Calculated properties

YIr contact on AlGaN2(10-10) by r2SCAN → interfacial energy γ 0.03 J m-2
Ru5Si3(010) on top of ZnGa2S4(100) by r2SCAN+rVV10 with HSE06 band edges (remark: this method failed a lab check: a barrier's change between two metals on one substrate) → n-type barrier height 1.89 eV, p-type barrier height 1.68 eV
Si(110)/CuBr(110) stack by r2SCAN+rVV10 (remark: this method missed its lab check) → valence-band offset (Si minus CuBr) -0.63 eV, conduction-band offset (Si minus CuBr) -0.75 eV
BeO(11-20)/Ti(10-10) by r2SCAN+rVV10 (remark: this method missed its lab check) → out-of-plane ε_∞ of the film 2.95